Calculated properties

Na23Nb8O32 (space group P1) by r2SCAN meta-GGA => shear modulus μ 44 GPa, elastic modulus (E) 109 GPa
monoclinic Nb2RuIrAu2 intermetallic (space group P2/m) by DFT (PBEsol) => shear modulus μ 59 GPa, elastic modulus (E) 162 GPa